| Compound | Symmetry | System | Functional | Result |
|---|---|---|---|---|
| C | Fd$\bar{3}$m, #227 | Os substitutional (Os$_{C}$), charge +1, spin 1/2, about D2d symmetry | DD-PBE0 on HSE06 geometries | N↑ − N↓ summed over all C atoms 0.29 electrons; N↑ − N↓ summed over all Os atoms 0.71 electrons |
| 3C-CSi | F$\bar{4}$3m, #216 | vanadium-for-Si substitution, 3C polytype, charge -1, spin 1, about Td symmetry | DD-PBE0 on HSE06 geometries | N↑ − N↓ summed over all C atoms 0.03 electrons; N↑ − N↓ summed over all Si atoms 0.14 electrons; N↑ − N↓ summed over all V atoms 1.83 electrons |